compound  symmetry  case  method  remark  result  expt.
Cu3LaGe2  No. 194  (10-10) facet, 3.5 Å slab  HSE  doubtful  density of states within about 0.2 eV of the Fermi level 0.343 states/eV per atom  -
Au2RhSc  No. 139  (100) facet, 5.8 Å slab  r²SCAN  -  mean distance to the nearest neighbour 2.749 Å; distance between the film's outermost nuclei 4.038 Å; shortest distance between two atoms 2.681 Å  -
Zn7Ta6  No. 166  (10-11) facet, 8.5 Å slab  r²SCAN  -  surface energy 2.58 J/m²  -
Co2Pd3Ni4  C2/m  (001) surface, 22.0 Å film  GGA-PBEsol  -  mean distance to the nearest neighbour 2.452 Å; distance between the film's outermost nuclei 20.46 Å; shortest distance between two atoms 2.336 Å  -
Ni5Si2  Cccm  -  HSE  doubtful: it includes the strain energy of another functional's geometry  energy of formation -0.44 eV per atom  Ni5Si2 (P321): formation enthalpy -72 kcal/mol, or -0.446 eV/atom (298 K)
ZnLaSi  No. 119  -  r2SCAN+SOC  -  density of states within about 0.4 eV of the Fermi level 0.510 states/eV per atom  -
HfTiBi  Pnma  -  mTASK  -  theoretical band gap 0.00 eV  -
Al2Fe6B  No. 189  neutral Fe vacancy (13-fold site), supercell size: 27 atoms  HSE  -  density of states within about 0.4 eV of the Fermi level 0.253 states/eV per atom; spin polarisation near the Fermi level -45.74 %; net spin moment of the cell 44.16 μB; largest spin moment on one atom 2.933 μB  -
Zn2ZrSc  No. 63  (010) facet, 9.3 Å slab  GGA-PBEsol  -  theoretical band gap 0.00 eV  -
PdIr2Y4  No. 166  (10-11) facet, 12.3 Å slab  r2SCAN+D3(BJ)-ATM  -  work function 2.85 eV  -
HgMg2Se3  No. 9  (010) facet, 19.1 Å slab  rev-vdW-DF2  -  electron affinity 4.69 eV  -
RuLiO3  No. 62  -  r²SCAN  -  density of states within about 0.4 eV of the Fermi level 0.641 states/eV per atom  -
NpLi2Na2O5  No. 8  (010) facet, 4.5 Å slab  HSE12s  -  largest spin moment on one atom 1.034 μB  -
Zn5MnZrHf5  No. 44  -  SevenNet-0 (machine-learned potential)  -  shear modulus (Hill average) 12.38 GPa; Young's modulus (Hill average) 35.85 GPa; highest zone-centre vibration of the computed cell 172.0 cm⁻¹; energy of mixing from Zr6MnZn5 and Hf6MnZn5 in the Immm structure 1.956 meV/atom; Poisson's ratio (Hill average) 0.448; longitudinal speed of sound in a polycrystal 3.522 km/s  -
OsRbCsO4  No. 82  (100) facet, 6.6 Å slab  GGA-PBEsol  -  ionization potential 3.67 eV  -
GaTi5Sb2  No. 140  neutral Ga-on-Ti antisite defect (6-fold site), supercell size: 32 atoms, reference: pure elements  PET-OMat-S (machine-learned potential)  -  defect formation energy 1.33 eV  -